## GePtO₄ (I4₁md)
vdW-DF2 results
remark: doubtful: it includes the strain energy of another functional's geometry
energy of formation: -1.06 eV/atom

## In₃Ga₂P₂Sb₃ (C2)
HISS results
theoretical band gap: 1.30 eV